{"formula": "In6S7", "sg": "P21/m", "xc": "r2SCAN", "shortest In–X distance (X in the first shell) [angstrom]": 2.532, "longest In–neighbour distance in the first coordination sphere [angstrom]": 3.097}
{"formula": "InAl2P3", "sg": "C2/m", "xc": "r2SCAN", "shortest In–X distance (X in the first shell) [angstrom]": 2.558, "longest In–neighbour distance in the first coordination sphere [angstrom]": 2.671}
{"formula": "In2Si2O7", "sg": "P21/m", "xc": "r2SCAN", "shortest In–X distance (X in the first shell) [angstrom]": 2.126, "longest In–neighbour distance in the first coordination sphere [angstrom]": 2.522}
{"formula": "In2AlTeSe2", "sg": "Cm", "xc": "HSE06+D3", "shortest In–X distance (X in the first shell) [angstrom]": 2.618, "longest In–neighbour distance in the first coordination sphere [angstrom]": 2.807}